DFT (PBEsol) predicts that Co$_{3}$Al$_{4}$ [#160] has a mean density of states in a window of roughly ±0.4 eV centred on E$_{F}$ of 0.784 states/eV per atom, a spin polarization near E$_{F}$ of -33.54 % and a largest single-site spin moment (m$_{max}$) of 1.370 μ_B. r2SCAN meta-GGA predicts that the (010) face of InSb$_{2}$Se [#2] (14.0-Å-thick slab) has a conduction band minimum below the vacuum level of 3.93 eV. r2SCAN+D3(BJ) gives P$_\text{S}$ (site 7 of 7) in ordered WS$_{1.75}$Te$_{0.25}$ [#6] (1-in-28 replacement) a lattice parameter a of 5.554 Å, a lattice parameter b of 3.215 Å, a lattice constant c of 12.69 Å, an avg. dopant–NN distance (3 neighbors) of 2.414 Å and a ΔV/V (per-atom volumes) of -0.374 %. DFT-LDA predicts that a neutral Al interstitial in Ti2AlN [R3m] (28-atom cell) (remark: doubtful: the cell, or its vacuum, may be too small for this result) has a mean density of states in a window of roughly ±0.4 eV centred on E$_{F}$ of 0.395 states/eV per atom. HISS predicts that the (010) face of SrAuSbSe$_{3}$ [#11] (6.0-Å-thick slab) has a conduction band minimum below the vacuum level of 3.83 eV. DFT-LDA predicts that the (100) face of MgLaGa$_{2}$Al [#119] (10.8-Å-thick slab) has a calculated bandgap of 0.00 eV. HSE06 hybrid DFT gives Zr$_\text{Nb}$ in HfTaNb [#156] (1-in-9 replacement) a mean density of states in a window of roughly ±0.4 eV centred on E$_{F}$ of 0.929 states/eV per atom. GFN1-xTB (tight binding) gives Si$_\text{i}$[0] in Ge$_{10}$SiC [#8] (36 atoms per supercell) a mean density of states in a window of roughly ±0.4 eV centred on E$_{F}$ of 0.099 states/eV per atom. HSE06+D3(BJ) predicts that Bi substituting for Se (site 6 of 9) in Ti2Sn3SSe9 [P1] (1 in 18) has a mean density of states in a window of roughly ±0.4 eV centred on E$_{F}$ of 0.100 states/eV per atom. DFT (PBEsol) gives Ti$_{2}$AlO$_{5}$ [#63] a wavenumber of the lowest-lying optical phonon at the Brillouin zone centre (negative if imaginary) of 139.3 1/cm. DFT (PBEsol) predicts that Al$_\text{Ga}$ in La$_{3}$Ga [#194] (1-in-6 replacement) has a substitution energy E$_{sub}$ of 0.35 eV. r2SCAN+SOC gives the (10-10) face of ScZr$_{3}$Ru$_{4}$ [#166] (6.6-Å-thick slab) (remark: doubtful: it includes the strain energy of another functional's geometry) an E$_{surf}$ of 2.54 J/m^2. r2SCAN meta-GGA gives Mo$_\text{Te}$[0] (site 1 of 3) in MoSTe [#156] (36 atoms per supercell) (remark: doubtful) a total magnetic moment per cell of 2 μ_B and a largest single-site spin moment (m$_{max}$) of 1.108 μ_B. WC gives Ti$_{2}$Rh [#139] a mean density of states in a window of roughly ±0.2 eV centred on E$_{F}$ of 0.502 states/eV per atom and a Fermi-surface average of v$_{F}$ of 3.907 10⁵ m/s. HSE06 hybrid DFT predicts that V$_\text{Ge}$[0] (site 5 of 8) in Ge$_{8}$SSe$_{3}$Te$_{4}$ [#6] (32-atom supercell, referenced to the pure elements) (remark: doubtful: it includes the strain energy of another functional's geometry) has a formation energy E$_{f}$ of 0.62 eV. r2SCAN meta-GGA predicts that KNa$_{2}$YBr$_{3}$Cl$_{3}$ [#1] (remark: doubtful) has an effective mass of electrons of 4.43 m_e. HSE06 hybrid DFT gives PtAs [#164] a mean density of states in a window of roughly ±0.4 eV centred on E$_{F}$ of 0.337 states/eV per atom. r2SCANh gives a neutral K-on-Cs antisite in CsK2PdF5 [P4/mbm] (36-atom cell) a calculated largest E$_{g}$ near the Fermi energy of 4.029 eV and a calculated energy gap between occupied and unoccupied states of 4.029 eV. HISS predicts that a sheet of MgSn3O4 has a VBM depth below vacuum of 5.86 eV. DFT (PBEsol) gives C$_\text{i}$[0] in WCrCo$_{2}$ [#123] (32-atom supercell, referenced to the pure elements) a formation energy E$_{f}$ of -0.20 eV. DFT (PBEsol) gives ordered NpAs$_{0.75}$P$_{0.25}$ [#229] (remark: doubtful: the cell and its end members may not have kept one structure) a mixing enthalpy with respect to Pm-3m NpAs and Pm-3m NpP of 12.28 meV atom⁻¹. HISS gives the (10-11) face of Cu$_{2}$Sb$_{3}$ [#167] (14.0-Å-thick slab) a calculated bandgap of 0.00 eV. N12-SX predicts that the (11-20) face of ScInAl [#187] (11.6-Å-thick slab) has a vacuum work function of 4.11 eV. rVV10 predicts that a two-dimensional (2D) nanosheet of NbS$_{2}$Br$_{2}$ [#12] (2-layer) has a cleavage energy of 0.31 J/m^2.